Calculated properties

Formula & System & Method & Remark & Energy to form charge state 0 from the neutral as-built site [eV] \\
\hline
regular Si-Si bond near the interface of SiO2 on Si(001) under 1.5% biaxial compression & 1.6 Å into the Si from interface 1, at a site bonded to 1 O + 3 Si, Fermi level at the VBM of Si & r²SCAN & one site in one model; not checked against measurements & 0.00 \\